crystal; system; functional; remark; BDE at 0 K [eV]
gas-phase bond fission of CF₃CHFCHF₂ yielding CF₃CHFCHF + F; parent molecule: 1,1,1,2,3,3-hexafluoropropane; ωB97M-V//ωB97X-D3(BJ); not checked against measurements; 4.99
the gas-phase dissociation RhCp(thf) → Rh(thf) + Cp; thf: tetrahydrofuran; r2SCAN-D4//ωB97X-D3(BJ); "not checked against measurements; a ground state's spin is unsure"; 3.62
gas-phase dissociation CuCp(OH2) → CuCp + H2O; -; r2SCAN-D4//ωB97X-D3(BJ); not checked against measurements; 1.03
gas-phase bond fission of OsOF yielding OsO + F; -; r2SCAN-D4//ωB97X-D3(BJ); "not checked against measurements; a ground state's spin is unsure; lacks the spin-orbit correction"; 5.41
gas-phase bond fission of PFCl₂ yielding PFCl + Cl; -; CCSD(T)//ωB97X-D3(BJ); not checked against measurements; 3.44
the gas-phase dissociation FeCl(CO) → FeCl + CO; -; CCSD(T)//ωB97X-D3(BJ); "not checked against measurements; a ground state's spin is unsure"; 1.56
gas-phase bond fission of TiF₂Cl₂ yielding TiF₂Cl + Cl; -; CCSD(T)//ωB97X-D3(BJ); "not checked against measurements; some of this molecule's thresholds have a large triples correction"; 3.99
gas-phase dissociation SnCl2(OMe) → SnCl(OMe) + Cl; -; B2GP-PLYP-D3(BJ)//ωB97X-D3(BJ); not checked against measurements; 1.68
gas-phase dissociation VMe3 → VMe2 + CH3; -; ωB97M-V//ωB97X-D3(BJ); not checked against measurements; 2.29
dissociation of gaseous ZnCl(NSi₂H₆) into ZnCl and NSi₂H₆; -; r2SCAN-D4//ωB97X-D3(BJ); not checked against measurements; 3.65
dissociation of gaseous TiCl₃(NCO) into TiCl₃ and NCO; -; B2GP-PLYP-D3(BJ)//ωB97X-D3(BJ); not checked against measurements; 4.31
the gas-phase dissociation Zr(NMe2)2(OH)2 → Zr(NMe2)2(OH) + OH; -; B2GP-PLYP-D3(BJ)//ωB97X-D3(BJ); not checked against measurements; 5.45